{"formula": "CeNi2Al3", "sg": "P6/mmm", "xc": "rVV10", "local spin moment on Ce [μB]": 0.00}